Q: What does r²SCAN give for an O vacancy with added 2 H near the interface of La-doped HfO2/SiO2 on Si(001) (0.2 Å into the amorphous HfO2 from interface 2, the first interface of SiO2 with HfO2) (remark: one site in one model; this method missed its lab check)?
A: The r(O-H) at charge +2 is 0.969 Å, the harmonic O–H stretching wavenumber in charge state +2 is 3691 cm-1, the O-H stretch wavenumber with anharmonic correction, charge +2 is 3508 cm-1, the harmonic O-D stretch wavenumber at charge state +2 is 2687 cm-1 and the O-D local vibrational mode (LVM) frequency with anharmonic correction, charge state +2 is 2590 cm-1.

Q: What does r2SCAN+rVV10 give for an S vacancy with added H near the interface of amorphous HfO2 on monolayer WS2 (1.5 Å into the monolayer WS2 from interface 1) (remark: one site in one model; the passivant doesn't stay bonded at the defect; its depth differs with its charge; this method missed its lab check)?
A: The r(O-H) at charge +1 is 0.971 Å, the harmonic O–H stretching wavenumber in charge state +1 is 3561 cm-1, the O-H stretch wavenumber with anharmonic correction, charge +1 is 3309 cm-1, the harmonic O-D stretch wavenumber at charge state +1 is 2593 cm-1 and the O-D local vibrational mode (LVM) frequency with anharmonic correction, charge state +1 is 2459 cm-1.

Task: estimate the r²SCAN result for an O vacancy with added H and OH near the interface of SiO2 on Si(001) (model 3) (0.4 Å into the amorphous SiO2 from interface 1) (remark: one site in one model; its depth differs with its charge; this method missed its lab check).
Answer: r(O-H) at charge 0 0.970 Å, harmonic O–H stretching wavenumber in charge state 0 3568 cm-1, O-H stretch wavenumber with anharmonic correction, charge 0 3322 cm-1, harmonic O-D stretch wavenumber at charge state 0 2597 cm-1 and O-D local vibrational mode (LVM) frequency with anharmonic correction, charge state 0 2467 cm-1